Calculated properties

| crystal | space group | case | method | mean isomer shift δ with respect to metallic ruthenium [mm/s] |
|---|---|---|---|---|
| Sc3MoRu4 | R-3m | 99Ru Mössbauer spectrum | r2SCAN | -0.06 |
| W2Ru5Ir | Amm2 | Mössbauer signal from 99Ru nuclei | r2SCAN | 0.01 |
| NiRuGe | Cm | Mössbauer signal from 99Ru nuclei | r2SCAN | -0.50 |
| NbRuTe4 | Pmn21 | Mössbauer signal from 99Ru nuclei | r2SCAN+rVV10 | -0.50 |
| Ba2InRuO6 | P-3m1 | 99Ru Mössbauer spectrum | r2SCAN | 0.03 |
| Mg2Ru12P7 | P-6 | Mössbauer signal from 99Ru nuclei | r2SCAN | -0.49 |
| Ba2Ru3O10 | C2/m | Mössbauer signal from 99Ru nuclei | r2SCAN | 0.11 |
| ScZr2Ru2 | Cmcm | Mössbauer signal from 99Ru nuclei | r2SCAN | -0.05 |
| Ru3Pt5 | P4/mmm | Mössbauer signal from 99Ru nuclei | r2SCAN | -0.27 |